Simulation summary

w-AlN, complex formed by aluminum-site titanium and aluminum-site beryllium, charge +1, spin 1/2, about Cs symmetry, nucleus: Al with 4 N at 1.89 to 1.90 Å, 2.84 Å from the atom with the most spin by HSE06 -> ²⁷Al nuclear quadrupole coupling constant (NQCC) 1.43 MHz, ηQ 0.11, spin density integrated over the atom's Voronoi cell -0.003 electrons, site-projected net spin of s character (PAW sphere) 0.001 electrons, l = 1 component of the spin population in the atom's PAW sphere -0.002 electrons, d-orbital spin population in the atom's PAW sphere -0.001 electrons